Simulation summary

Compound & Space group & System & Theory & Remark & Spring constant for stretching between fluorine and each of the 2 closest indium atoms adjacent to it or to its initial position [eV/Å²] & k$_{stretch}$(F–In) for the 3rd–4th closest In to F among those adjacent to it or to its initial site [eV/Å²] \\
\hline
zinc-blende InP & F-43m & F on P's site, charge +2, F relaxed off the site & DFT-PBEsol & rough, as an atom is too loosely held to be harmonic & 2.6 & -0.5 \\